Calculated properties

Compound, System, Functional, Remark, Gibbs free energy of association of the separated reactants into the reactant complex at 25 °C [kJ/mol], "Gibbs energy of activation Δ‡G for TS1 measured from the isolated reactants (formation of the Hf-F bond, 25 °C) [kJ/mol]", "Gibbs free energy of the intermediate (bond intact, new non-water ligand on the metal) relative to the separated reactants at 25 °C [kJ/mol]", Gibbs free energy of TS2 (Hf–N bond cleavage) relative to the separated reactants at 25 °C [kJ/mol], Free energy of the product complex with respect to the isolated reactants at 25 °C [kJ/mol]
the aqueous cleavage of the Hf-N bond of Hf(OH)3-NH2 (a cluster model of the oxidised surface of a nitride of Hf) by HF, "3 further explicit waters, etchant at 1 mol/L, a path on which the metal first binds the new group", ωB97M-V/C-PCM//B3LYP-D4, this method missed its lab check; includes the metal's uptake of water; the metal may hold too few waters, -140.8, -98.6, -189.8, -133.4, -178.2